* AlB2-type TaB2 (10-11) surface, 16.6 Å film: PBEsol workfunction 4.53 eV [expt.: TaB2 (P6/mmm): work function 4.09 eV (298 K)]
* Sc3BiTe2, (001) film, about 12 Å thick (on the ordered crystal's own axes), with Se for the outermost Te: mBEEF workfunction 3.12 eV
* Mg5CaSe6 (010) surface in C2/m, monoclinic, 5.9 Å film: LDA workfunction 4.60 eV
* Ga2FeY8 (100) surface in C2/m, monoclinic, 8.5 Å film: r2SCAN workfunction 3.05 eV
* NiAgK2Br6 (10-10) surface in R-3, rhombohedral, 6.3 Å film: mBEEF workfunction 6.63 eV
* NbW2TiO8 (010) surface in Imm2, orthorhombic, 3.4 Å film: TM workfunction 5.13 eV
* Co2Rh3Ru (11-20) surface in P3m1, trigonal, 5.3 Å film: HSE06 workfunction 4.31 eV
* YBa2S3, slab model of the (10-10) surface, about 14 Å thick (on the ordered crystal's own axes): BLYP workfunction 1.43 eV